Simulation summary

LDA on r²SCAN+rVV10 geometries gives a free-standing (001) slab of polar orthorhombic (Pca21) HfO₂ with 5 cation layers (polar axis c, bare, faces named by its polarization as cut) (remark: not checked against measurements; the film left that phase as it relaxed, and what it became depends on the search) a surface excess energy per unit area relative to the parent crystal, averaged over both sides of 1.984 J m⁻², a ΔE_tot w.r.t. the bulk P21/c phase of 697.6 meV per cation and a vacuum level step across the film (positive-polarization side minus negative-polarization side) of -0.02 eV.

one-shot HSE06 on r²SCAN+rVV10 orbitals and geometries predicts that a free-standing (011) slab of polar orthorhombic (Pca21) Hf₀.₅Zr₀.₅O₂ with 8 cation layers (polar axis c, Hf and Zr in alternate planes, with 1 HF taken up on each face per 37 Å² cell) (remark: not checked against measurements; includes the effect of the field from its faces' net charge; it may have no barrier to the lower form; only metastable) has a slab energy in excess of the bulk crystal and free HF at 0 K, divided by the total area of both surfaces of 0.601 J m⁻² and a total energy referenced to the bulk monoclinic (P21/c) crystal and isolated HF molecules at T = 0 K of 241.9 meV per cation.

r²SCAN on r²SCAN+rVV10 geometries gives a Pbcn ZrO₂ (001) slab in vacuum (4 cation layers) (indexed on a 5.0 × 5.6 × 5.2 Å cell, bare) (remark: not checked against measurements; the Pbcn crystal isn't quite a minimum; the film left that phase as it relaxed, and what it became depends on the search) a surface excess energy per unit area relative to the parent crystal, averaged over both sides of 1.448 J m⁻², a ΔE_tot w.r.t. the bulk P21/c phase of 763.8 meV per cation and an unsigned vacuum potential jump ΔV_vac between opposite faces of 0.00 eV.